[transition-state theory on optB88-vdW//r2SCAN+rVV10] methyl-terminated amorphous SiO2 with residual OH (2.8 Si-CH3 and 1.4 OH per nm²), a model of SiOCH, reaction O-H* + WCl5 → O-WCl4* + HCl, 1.45 nm² surface unit cell, gas-phase pressure of 10 Pa (remark: r2SCAN+rVV10 missed its lab check on sticking probabilities; one patch of a glass that a learned potential made; the slab may have a lower form): Arrhenius activation energy of the reaction from the adsorbed state at 250 °C = 0.46 eV, log10 of the rate constant from the adsorbed state in s⁻¹ at 250 °C = 8.0, lg(k_rev/s⁻¹), T = 250 °C = 8.5, lg of the reactive collision probability at the surface at 250 °C = -1.5
[transition-state theory on rev-vdW-DF2//r2SCAN+rVV10] amorphous Si3N4 with 4.3 NH2 and 4.3 NH per nm², reaction N-H* + RuCp2 → N-Ru(C5H5)* + CpH (RuCp2 = bis(cyclopentadienyl)ruthenium) at a full inhibitor layer of butanal (bound by butanal → C4H8O*; 0.9 per nm²), 1.16 nm² cell, gas at 10 Pa (remark: not checked against measurements; its edge-sharing tetrahedra may be unusually reactive; one patch of a glass that a learned potential made; the slab has a lower form; with estimated vibrations): Arrhenius activation energy of the reaction from the adsorbed state at 250 °C = 2.29 eV, log10 of the rate constant from the adsorbed state in s⁻¹ at 250 °C = -10.3, lg(k_rev/s⁻¹), T = 250 °C = 7.6, E_a for desorption of the gaseous product (Arrhenius, 250 °C) = 1.05 eV, lg(k_des/s⁻¹) for gaseous product desorption, T = 250 °C = 8.3, lg of the reactive collision probability at the surface at 250 °C = -20.1